Crystal  Space group  Method  Remark  Mixing enthalpy with respect to Imm2 HfTiNbN3 and Imm2 HfZrNbN3 [meV/atom]
Nb2TiZrHf2N6  C2  GGA-PBE  doubtful: it includes the strain energy of another functional's geometry  2.939